{"compound": "orthorhombic La2Ni3", "space_group": "Cmce, #64", "system": "(1 1 0) surface, 6.6 Å thick layer", "method": "DFT-PBEsol", "work function [eV]": 3.06}
{"compound": "tetragonal Hf4NiGe", "space_group": "I422, #97", "system": "(1 0 0) surface, 6.5 Å thick layer", "method": "DFT-PBEsol", "work function [eV]": 3.25}
{"compound": "orthorhombic AgSn2Se3", "space_group": "Immm, #71", "system": "(0 1 0) surface, 11.4 Å thick layer", "method": "DFT-PBEsol", "work function [eV]": 4.26}
{"compound": "Sr6GeN2", "space_group": "C2/m", "system": "(010) surface, 10.5 Å film", "method": "DFT-HSE06", "work function [eV]": 2.53}